Calculated properties

| crystal | symmetry | functional | result |
|---|---|---|---|
| CdInIO6 | P-31c | r2SCAN | ⟨V_Bader⟩(Cd) 14.9 Å³; ⟨V_Bader⟩(In) 11.8 Å³; ⟨V_Bader⟩(I) 8.5 Å³; ⟨V_Bader⟩(O) 13.6 Å³ |
| La2Te5O13 | P-1 | r2SCAN+rVV10 | ⟨V_Bader⟩(La) 18.0 Å³; ⟨V_Bader⟩(Te) 18.9 Å³; ⟨V_Bader⟩(O) 15.3 Å³ |
| TaPt2Cu2 | C2/m | r2SCAN | ⟨V_Bader⟩(Ta) 12.3 Å³; ⟨V_Bader⟩(Pt) 18.1 Å³; ⟨V_Bader⟩(Cu) 11.4 Å³ |
| WNiRh6 | C2/m | r2SCAN | ⟨V_Bader⟩(W) 12.7 Å³; ⟨V_Bader⟩(Ni) 10.8 Å³; ⟨V_Bader⟩(Rh) 14.2 Å³ |
| Rb2Zr6O13 | C2/m | r2SCAN | ⟨V_Bader⟩(Rb) 26.0 Å³; ⟨V_Bader⟩(Zr) 10.6 Å³; ⟨V_Bader⟩(O) 16.2 Å³ |
| KNa3Au2As2 | Pm | r2SCAN | ⟨V_Bader⟩(K) 20.1 Å³; ⟨V_Bader⟩(Na) 10.9 Å³; ⟨V_Bader⟩(Au) 32.0 Å³; ⟨V_Bader⟩(As) 39.1 Å³ |
| Ba4ScPu3O12 | C2/m | r2SCAN+U | ⟨V_Bader⟩(Ba) 23.8 Å³; ⟨V_Bader⟩(Sc) 8.7 Å³; ⟨V_Bader⟩(Pu) 15.0 Å³; ⟨V_Bader⟩(O) 14.6 Å³ |
| Rb2GeCl6 | Fm-3m | r2SCAN+rVV10 | ⟨V_Bader⟩(Rb) 26.3 Å³; ⟨V_Bader⟩(Ge) 8.8 Å³; ⟨V_Bader⟩(Cl) 29.2 Å³ |
| SrIn4 | I4/mmm | r2SCAN | ⟨V_Bader⟩(Sr) 23.0 Å³; ⟨V_Bader⟩(In) 30.7 Å³ |
| Mg2Ag6Zn | P42/mnm | r2SCAN | ⟨V_Bader⟩(Mg) 6.0 Å³; ⟨V_Bader⟩(Ag) 20.9 Å³; ⟨V_Bader⟩(Zn) 15.9 Å³ |
| CaAuScTe3 | P21/m | r2SCAN+rVV10 | ⟨V_Bader⟩(Ca) 14.7 Å³; ⟨V_Bader⟩(Au) 23.4 Å³; ⟨V_Bader⟩(Sc) 11.7 Å³; ⟨V_Bader⟩(Te) 37.9 Å³ |
| Eu2Au6Al3 | R-3c | r2SCAN | ⟨V_Bader⟩(Eu) 19.4 Å³; ⟨V_Bader⟩(Au) 26.2 Å³; ⟨V_Bader⟩(Al) 8.5 Å³ |
| CrGa2 | P4/mmm | r2SCAN | ⟨V_Bader⟩(Cr) 12.3 Å³; ⟨V_Bader⟩(Ga) 19.6 Å³ |
| Hf3Zr3NiSn2 | P-62m | r2SCAN | ⟨V_Bader⟩(Hf) 18.7 Å³; ⟨V_Bader⟩(Zr) 17.7 Å³; ⟨V_Bader⟩(Ni) 21.5 Å³; ⟨V_Bader⟩(Sn) 29.6 Å³ |
| RaMnOsO6 | C2 | r2SCAN+U | ⟨V_Bader⟩(Ra) 29.6 Å³; ⟨V_Bader⟩(Mn) 6.8 Å³; ⟨V_Bader⟩(Os) 10.4 Å³; ⟨V_Bader⟩(O) 14.5 Å³ |
| Nb4CN | C2/m | r2SCAN | ⟨V_Bader⟩(Nb) 15.5 Å³; ⟨V_Bader⟩(C) 11.1 Å³; ⟨V_Bader⟩(N) 10.2 Å³ |
| ordered Cu3Sn0.5Ge0.5 | P-6m2 | r2SCAN | ⟨V_Bader⟩(Cu) 12.1 Å³; ⟨V_Bader⟩(Sn) 17.4 Å³; ⟨V_Bader⟩(Ge) 16.0 Å³ |
| Mg3CuGa2 | Ibam | r2SCAN | ⟨V_Bader⟩(Mg) 7.2 Å³; ⟨V_Bader⟩(Cu) 17.9 Å³; ⟨V_Bader⟩(Ga) 34.7 Å³ |
| Tb3Ag3Ga8 | Immm | r2SCAN | ⟨V_Bader⟩(Tb) 17.9 Å³; ⟨V_Bader⟩(Ag) 19.6 Å³; ⟨V_Bader⟩(Ga) 18.8 Å³ |
| V4AlC2S | P-6m2 | r2SCAN | ⟨V_Bader⟩(V) 9.3 Å³; ⟨V_Bader⟩(Al) 17.7 Å³; ⟨V_Bader⟩(C) 10.9 Å³; ⟨V_Bader⟩(S) 15.9 Å³ |
| Ca2Au2GaAl3 | Cm | r2SCAN | ⟨V_Bader⟩(Ca) 13.6 Å³; ⟨V_Bader⟩(Au) 33.6 Å³; ⟨V_Bader⟩(Ga) 21.3 Å³; ⟨V_Bader⟩(Al) 14.4 Å³ |
| CsK2Hg2Br7 | I4/mmm | r2SCAN+rVV10 | ⟨V_Bader⟩(Cs) 39.0 Å³; ⟨V_Bader⟩(K) 24.2 Å³; ⟨V_Bader⟩(Hg) 20.3 Å³; ⟨V_Bader⟩(Br) 39.5 Å³ |
| CsCdSbS3 | P21/m | r2SCAN+rVV10 | ⟨V_Bader⟩(Cs) 37.1 Å³; ⟨V_Bader⟩(Cd) 19.4 Å³; ⟨V_Bader⟩(Sb) 22.5 Å³; ⟨V_Bader⟩(S) 31.7 Å³ |
| RbK2OBr | P4/mmm | r2SCAN+rVV10 | ⟨V_Bader⟩(Rb) 28.3 Å³; ⟨V_Bader⟩(K) 22.9 Å³; ⟨V_Bader⟩(O) 20.8 Å³; ⟨V_Bader⟩(Br) 49.7 Å³ |